Computed values

With r²SCAN, we obtain for a Σ11(113) GB in molybdenum with its compressed site left vacant a segregation energy per defect of -3.05 eV, a grain boundary energy per unit area of 2.03 J m⁻², a grain boundary expansion of 0.304 Å and a specific resistance of 0.8357 fΩ m². Calculations on a Σ3(112) grain boundary in Ir with S in hole 1 and S in hole 3 with PET-MAD (a learned potential) yield a segregation energy per defect of -1.12 eV and a grain boundary expansion of 1.98 Å. With r2SCAN (relaxing), we obtain for a Σ11(113) grain boundary in Cu with Si in hole 1 a segregation energy per defect of 0.123 eV, a grain boundary energy per unit area of 0.547 J m⁻², a grain boundary expansion of 1.24 Å and a specific resistance of 0.395 fΩ m². With r²SCAN, we obtain for a (11-24) grain boundary in Ru with C in hole 3 a segregation energy per defect of -0.399 eV, a grain boundary energy per unit area of 1.74 J m⁻², a grain boundary expansion of 0.546 Å and a specific resistance of 0.6552 fΩ m². Calculations on the Ru (202̄1) GB with a vacancy at the compressed site (2× supercell) with PET-MAD (a learned potential) yield a segregation energy per defect of 0.23 eV, a grain boundary energy per unit area of 1.65 J m⁻² and a grain boundary expansion of 0.297 Å. Calculations on a Σ5(210) grain boundary in Rh with S at interstitial site 1 and substitutional Si at the tight site with r²SCAN yield a segregation energy per defect of -1.15 eV, a grain boundary energy per unit area of -0.812 J m⁻² and a grain boundary expansion of 1.62 Å. With PET-MAD (a learned potential), we obtain for a Σ3(111) grain boundary in Cu, second form, with O in hole 1, in a 10-fold cell a segregation energy per defect of -0.258 eV, a grain boundary energy per unit area of 0.0173 J m⁻² and a grain boundary expansion of 0.120 Å. Calculations on a (101̄5) grain boundary in ruthenium with carbon filling interstice 1 and sulfur replacing the host atom at the open site with PET-MAD (a learned potential) yield a segregation energy per defect of -0.864 eV, a grain boundary energy per unit area of 0.834 J m⁻² and a grain boundary expansion of 0.741 Å. Calculations on a Σ11(332) grain boundary in Mo, second form, with O in hole 1 with PET-MAD (a learned potential) yield a segregation energy per defect of -2.35 eV, a grain boundary energy per unit area of 1.58 J m⁻² and a grain boundary expansion of 0.233 Å. Calculations on the Rh Σ19(331) grain boundary co-doped with Si and B in interstitial positions 2 and 3 respectively, plus B on the roomy Rh site and Si on the tight Rh site (2-fold cell) with PET-MAD (a learned potential) yield a segregation energy per defect of -0.547 eV, a grain boundary energy per unit area of 0.0983 J m⁻² and a grain boundary expansion of 1.44 Å. With PET-MAD (a learned potential, grain ang: 16), we obtain for the Ru(101̄3) GB with one S_Ru at the expanded site and another at the compressed site a segregation energy per defect of -0.7 eV and a grain boundary expansion of 1.09 Å. With PET-OMATPES (a learned potential), we obtain for the second structural variant of the Σ9(114) boundary in cobalt with one fluorine atom in interstice 1 and another in interstice 3 a segregation energy per defect of -2.22 eV, a grain boundary energy per unit area of -1.51 J m⁻² and a grain boundary expansion of 1.04 Å.